| Compound | Symmetry | Case | Functional | Remark | Result |
|---|---|---|---|---|---|
| Na2SrBe2F8 | R-3m | +2.4% shear strain between [11-20] and [1-100] | DFT (PBEsol) | doubtful: the cell's symmetry or starting geometry may have kept it from a lower structure | hole effective mass mh* harmonically averaged over directions 4.328 m0; strain energy 0.127 meV atom⁻¹ |
| Bi2La | Cmmm, orthorhombic | - | SevenNet-l3i5 (machine-learned potential) | without LO-TO splitting | top zone-centre optical mode 105 1/cm |
| Sn2InAu2 | P6_3/mmc, hexagonal | - | DFT (PBEsol) | - | computed Eg 0.00 eV |
| Ni5Cu5Co2 | C2/m, monoclinic | +1.5% biaxial strain parallel to (001), zero out-of-plane strain | DFT (r2SCAN) | doubtful: the average over energy may be far from the value at the Fermi level itself, and can even change the other way | density of electronic states g(E) within roughly 0.4 eV on either side of the Fermi level 0.860 states/eV per atom |
| C10H6N2O4 | P-1, triclinic | at 4.5 GPa | r2SCAN+D3(BJ) | doubtful | shortest N nearest-neighbour distance 1.221 Å; d_max from N to its first coordination shell 1.230 Å |
| MgCdZnHgTe4 | Pmm2 | -1% uniaxial strain along [010] | DFT (r2SCAN) | - | volume 33.1 Å³ per atom |
| Ni7Ta | C2/m, monoclinic | - | DFT (PBEsol) | - | volume 11.1 Å³ per atom |
| Pb2La4O | I4/mmm, tetragonal | under uniaxial strain of -3.6% in the [100] direction, other dimensions fixed | MGGAC | - | density of electronic states g(E) within roughly 0.2 eV on either side of the Fermi level 1.098 states/eV per atom |
| Ba3NiO4 | R-3c | +1% uniaxial strain along [0001] | rigid-ion Morse (force field) | - | strain energy 0.473 meV atom⁻¹; σ (uniaxial, tension positive) 0.796 GPa |
| Zn4S2SeTe | Pm, monoclinic | - | hybrid DFT (HSE06) | - | shortest Se nearest-neighbour distance 2.424 Å; d_max from Se to its first coordination shell 2.503 Å |
| GeH3BCl5NSi | P2_1/m, monoclinic | at 3 GPa | HSE06+D3 | - | computed Eg 5.98 eV |
| Fe10V2Y | Immm, orthorhombic | - | DFT (PBE) | - | E_f -0.07 eV per atom |
| NbTi2Hf2N5 | R-3m, rhombohedral | - | DFT (r2SCAN) | - | a-axis lattice constant 3.116 Å; unit cell dimension c 37.96 Å; volumetric mass density 9.608 g/cm^3; average distance from each atom to its closest neighbor 2.184 Å |
| double perovskite NbLaCa2O6 | - | - | DFT (r2SCAN) | - | volume 14.0 Å³ per atom |
| β-brass (CuZn) | Pm-3m | - | DFT (r2SCAN) | - | density of electronic states g(E) within roughly 0.2 eV on either side of the Fermi level 0.235 states/eV per atom; average Fermi velocity 14.05 10⁵ m/s |
| HgZn5S6 | P1, triclinic | at the lattice parameters of Zn5HgSe6 | DFT (r2SCAN) | - | median photon energy of the optical transitions 6.263 eV |
| TiNb4 | C2/m | +0.8% uniaxial strain along [100] | hybrid DFT (HSE06) | - | computed Eg 0.00 eV |
| Nd2Co2Al | Immm | - | DFT (PBEsol) | doubtful | a-axis lattice constant 4.124 Å; lattice parameter b 5.416 Å; unit cell dimension c 8.066 Å; volumetric mass density 7.987 g/cm^3; average distance from each atom to its closest neighbor 2.611 Å; shortest Co nearest-neighbour distance 2.483 Å |
| B4BiAsSb2 | Amm2, orthorhombic | (001) plane strained biaxially by +1.6% | B3PW91 | - | photon energy at which the absorption coefficient reaches 10 μm⁻¹ 3.431 eV; reflectance (589 nm) 29.65 %; n(589 nm) 3.390; extinction coefficient at 589 nm 0.042; n(193 nm) 2.639; extinction coefficient at 193 nm 3.472 |
| MnSn2Te2F2 | P-4m2, tetragonal | - | DFT (PBEsol) | - | volumetric mass density 6.208 g/cm^3; average distance from each atom to its closest neighbor 2.560 Å; a-axis lattice constant 4.077 Å; unit cell dimension c 9.421 Å; mean distance d_avg of the 4 nearest atoms from the Mn site 2.640 Å |
| In3BN2P2 | P3m1, trigonal | - | vdW-DF2 | - | volume 18.7 Å³ per atom |
| Hf3Sc2YN6 | C2/m, monoclinic | (010) plane strained biaxially by +3% | DFT (r2SCAN) | - | d_max from N to its first coordination shell 2.436 Å; out-of-plane strain ε⊥ for the (010) orientation -1.407 % |
| Cu2PbGeO4 | I222, orthorhombic | - | hybrid DFT (HSE06) | - | E_f -1.06 eV per atom |
| HfCaN2 | P4/nmm, tetragonal | - | hybrid DFT (HSE06) | - | volumetric mass density 6.557 g/cm^3; average distance from each atom to its closest neighbor 2.109 Å; a-axis lattice constant 3.916 Å; unit cell dimension c 8.143 Å; mean distance d_avg of the 5 nearest atoms from the Hf site 2.094 Å |